| formula | functional | remark | static relative permittivity |
|---|---|---|---|
| amorphous Se-Si-S (22 at.% Si and 10 at.% S, balance Se) | r2SCAN meta-GGA | a learned potential made the glass | 6.013 |
| amorphous Nb-Zr-Ti-Hf-O (cation ratio Nb:Zr:Ti:Hf = 58:30:7:5) | r2SCAN meta-GGA | a learned potential made the glass | 23.993 |
| amorphous As23Se66Te11 | r2SCAN meta-GGA | a learned potential made the glass | 11.408 |
| amorphous Hf21.9Y10Al3.3La1.9O55.3N7.5 | r2SCAN meta-GGA | a learned potential made the glass | 19.945 |
| amorphous Al58Hf42 oxide | r2SCAN meta-GGA | a learned potential made the glass | 13.400 |
| amorphous Si71Al20Mg9 oxide | r2SCAN meta-GGA | a learned potential made the glass | 4.670 |
| amorphous Zr58Ti26Si11Hf5 oxide | r2SCAN meta-GGA | a learned potential made the glass | 20.916 |
| amorphous Hf-Al-Sc-Ta-O (cation ratio Hf:Al:Sc:Ta = 58:21:13:8) | r2SCAN meta-GGA | a learned potential made the glass | 18.677 |
| amorphous Si-C-H-O (25 at.% C, 19 at.% H and 5 at.% O, balance Si, ρ = 1.943 g/cm³) | r2SCAN meta-GGA | a learned potential made the glass | 9.444 |
| amorphous Sb23Se77 | r²SCAN+rVV10 | a learned potential made the glass | 22.5 |
| amorphous In-Sn-Hf-O (cation ratio In:Sn:Hf = 76:17:7) | r2SCAN meta-GGA | a learned potential made the glass | 16.353 |
| amorphous Si89B11 oxynitride with 72% N | r2SCAN meta-GGA | a learned potential made the glass | 7.600 |
| amorphous Hf-Si-Mg-O (cation ratio Hf:Si:Mg = 60:35:5) | r2SCAN meta-GGA | a learned potential made the glass | 12.062 |
| amorphous Hf-Al-La-O (cation ratio Hf:Al:La = 84:8:8) | r2SCAN meta-GGA | a learned potential made the glass | 18.568 |
| amorphous ZTO (Sn:Zn = 60:40) | r2SCAN meta-GGA | a learned potential made the glass | 15.806 |
| amorphous Se-Ge-As (32 at.% Ge and 7 at.% As, balance Se) | r2SCAN meta-GGA | a learned potential made the glass | 10.196 |